Simulation summary

Formula	Space group	Case	Method	Result
Pd₂AgSn₂ intermetallic	P3̄m1	-	DFT-r2SCAN	unit-cell parameter a 4.581 Å; lattice constant c 5.443 Å
BaMgAgGe2	I-4m2	-	DFT-r2SCAN	unit-cell parameter a 4.583 Å; lattice constant c 11.25 Å
strontium calcium oxide Sr₅CaO₆	C2/m	Y substitutional on Sr (site 2 of 3), 20% Y-doped	DFT-r2SCAN	unit-cell parameter a 6.180 Å; cell length b 10.68 Å; lattice constant c 6.128 Å; average bond length at the dopant site (6 nearest neighbors) 2.368 Å; volume change per atom -4.140 %
Ca3La3Pd4	C2	Pt substituting for Pd (site 1 of 3), 1 in 12	DFT-r2SCAN	unit-cell parameter a 11.22 Å; cell length b 11.46 Å; lattice constant c 4.162 Å; average bond length at the dopant site (9 nearest neighbors) 3.094 Å; volume change per atom -0.181 %
T′-lanthanum cuprate	-	Eu substitutional on La, substituted fraction x = 1/10	DFT-PBEsol	unit-cell parameter a 3.951 Å; lattice constant c 12.43 Å; average bond length at the dopant site (4 nearest neighbors) 2.288 Å; volume change per atom -1.090 %
Rb2N3I	P4/mbm	Se substituting for I, 1 in 8	DFT-HSE06	unit-cell parameter a 6.314 Å; lattice constant c 8.190 Å; average bond length at the dopant site (18 nearest neighbors) 4.073 Å; volume change per atom -0.683 %
Li5PS	P4/mmm	Ge substituting for P, 1 in 8	DFT-r2SCAN	unit-cell parameter a 4.059 Å; lattice constant c 6.078 Å; average bond length at the dopant site (12 nearest neighbors) 2.724 Å; volume change per atom 1.233 %
hafnium manganese antimonide Hf₅MnSb₂	I4/mcm	-	DFT-PBEsol	unit-cell parameter a 10.83 Å; lattice constant c 5.481 Å; density ρ 12.31 g/cc; average nearest-neighbor distance 2.736 Å; shortest interatomic contact 2.685 Å
ordered Sn₀.₁₈₇₅Ge₀.₄₃₇₅Si₀.₃₇₅	R3m	-	DFT-r2SCAN	unit-cell parameter a 4.071 Å; lattice constant c 79.88 Å
Zn8S5Se3	Pmm2	-	DFT-r2SCAN	unit-cell parameter a 3.883 Å; cell length b 15.56 Å; lattice constant c 5.483 Å
SnGe2Si5	I-42m	-	DFT-HSE06	unit-cell parameter a 7.965 Å; cell length b 7.965 Å; lattice constant c 11.23 Å; density ρ 3.771 g/cc; average nearest-neighbor distance 2.395 Å; mean bond length at the Sn site for 4-fold coordination 2.563 Å
La₆GeTe₅	C2/m	Cl substitutional on Te (site 3 of 3), substituted fraction x = 1/15	DFT-r2SCAN	unit-cell parameter a 7.888 Å; cell length b 13.69 Å; lattice constant c 7.900 Å; average bond length at the dopant site (6 nearest neighbors) 3.300 Å; volume change per atom -0.939 %
VNi3Se4	P-43m	Mn substituting for V, 1 in 4	DFT-r2SCAN	unit-cell parameter a 5.409 Å; average bond length at the dopant site (4 nearest neighbors) 2.345 Å
magnesium iron oxide Mg₂FeO₄	I4₁/amd	-	DFT-r2SCAN	unit-cell parameter a 5.876 Å; lattice constant c 8.336 Å
diiron silicide (Fe₂Si)	P4/mmm	Mn substitutional on Fe (next to 12 Fe and 2 Si), substituted fraction x = 1/16	DFT-PBEsol	unit-cell parameter a 2.767 Å; lattice constant c 8.167 Å; average bond length at the dopant site (14 nearest neighbors) 2.553 Å; volume change per atom -0.120 %
yttrium iridium silicide YIrSi₃	I4mm	As substitutional on Si (5-fold site), substituted fraction x = 1/15	DFT-r2SCAN	unit-cell parameter a 4.194 Å; lattice constant c 9.793 Å; average bond length at the dopant site (5 nearest neighbors) 2.641 Å; volume change per atom 1.078 %